DFT results

Within DFT (PBE), Li2W3O10 in C2 is found to have a theoretical density of 2.56 g/cm³, an energy above the convex hull of competing phases of 95 meV/atom and a crystal binding energy relative to isolated atoms of 6.10 eV per atom.
LiAlF4 in P2/c was studied in r2SCAN meta-GGA, where its average volume per atom equals 9.7 Å3/atom.